First-principles data

Compound; Symmetry; System; Method; Result; measured
La3FeTl; P6_3/mmc; -; DFT (r2SCAN); "largest atomic moment 1.60 μB; magnetisation 0.03 T; size of the spin polarisation at Fermi level 15 %; lead of parallel spins over the best other order 23 meV per magnetic atom"; -
VB2O4; P2_1/c; -; r2SCAN+U; "density 3.88 g/cm³; energy above competing phases 54 meV/atom"; -
α-cristobalite silica; -; -; DFT (r2SCAN); energy of formation -3.01 eV/atom; formation enthalpy -906 kJ/mol (α-cristobalite, 298 K)
Fe4Co3Al14; P4/mnc; -; DFT (r2SCAN); volume 13.7 Å³/atom; -
NaSi2N3; Cmc2_1; -; hybrid DFT (HSE06); calculated band gap 5.76 eV; -
AgPtAuO2; P2/m; -; DFT (r2SCAN); energy above competing phases 46 meV/atom; -
CuPdO2; P4_2/mmc; -; r2SCAN+U; density 7.19 g/cm³; -
Ga2Ge2Te; I41/amd; (001) surface; DFT (r2SCAN); work function 4.65 eV; -
Ca4HfSi4O14·5H2O; P1; -; r2SCAN+rVV10; "density 3.28 g/cm³; energy above competing phases 46 meV/atom; cohesive energy 5.39 eV/atom"; -
ordered BiTe0.5Se2.5; P-1; -; r2SCAN+rVV10; energy of formation -0.27 eV/atom; -
LaMgTiN3; Imm2; -; DFT (r2SCAN); "density 5.45 g/cm³; energy above competing phases 50 meV/atom; cohesive energy 5.62 eV/atom"; -
FePd2Ge3; Pnma; -; DFT (r2SCAN); "energy above competing phases 52 meV/atom; states at Fermi level 0.27 per eV per atom"; -
Ni3MnO6; R3; -; r2SCAN+U; volume 9.3 Å³/atom; -
BaY3InSi2; P21/c; -; DFT (r2SCAN); energy of formation -0.70 eV/atom; -
copper chromium disulfide; R3m; -; DFT (r2SCAN); "shear modulus 47 GPa; Young's modulus 123 GPa"; -
Co19NiAl15; I4; -; DFT (r2SCAN); "density 6.57 g/cm³; cohesive energy 4.66 eV/atom; states at Fermi level 0.405 per eV per atom"; -